Crystal  Space group  Case  measured  Functional  Remark  Result
Cd2 Hg1 S2 Se1  #36  -  -  r2SCAN+rVV10  -  magnetic moment 0.00 μB per atom
F6 Li1 Na2 Ti1  #14  -  -  r2SCAN+U, with HSE06's ε∞  -  highest vibration at Γ, with the longitudinal shift 623 cm⁻¹; static birefringence 0.442
zircon-type ScPO4  I41/amd  -  -  Boltzmann equation in r2SCAN  -  share of the lattice thermal conductivity that is tunnelling between modes at 300 K by the Boltzmann equation in r2SCAN 3.85 %; ratio of the best direction's lattice thermal conductivity to the worst's at 300 K by the Boltzmann equation in r2SCAN 1.54; lattice thermal conductivity in its worst direction at 300 K by the Boltzmann equation in r2SCAN 14.24 W/(m K); mean width of the phonons, as a share of their frequency, at 300 K by the Boltzmann equation in r2SCAN 1.10 %; mean lattice thermal conductivity at 300 K by the Boltzmann equation in r2SCAN 16.78 W/(m K); mean lattice thermal conductivity in r2SCAN at 300 K in grains of 20 nm 7.52 W/(m K)
Se1 Te1 Zn2  #115  -  ZnSe0.5Te0.5 (alloy, F-43m): band gap 2.3 eV  HSE06  -  calculated band gap 1.95 eV
Co2 Fe1 Mn1  #225  double counting: fixed, bands: r2scan, kelvin: 600, wavelength: 5000  -  r2SCAN+DMFT at 600 K with a fixed double counting, paramagnetic, from the conductivity under 0.5 eV  -  plasma energy of the conductivity under 0.5 eV by DMFT 4.71 eV
B1 Fe1 Ta1  #189  -  -  r2SCAN, from the Fermi surface  -  mean plasma frequency 2.33 eV
Ce1 Co9 Ge4  #140  -  -  r2SCAN+DMFT at 600 K with a fixed double counting and no 4f levels on trivalent Ce, paramagnetic, from the conductivity under 0.5 eV  -  plasma energy of the conductivity under 0.5 eV by DMFT 4.25 eV
Cu1 Ge1 Nd3 S7  #173  -  -  an optimally tuned hybrid  4f levels left out  calculated band gap 2.91 eV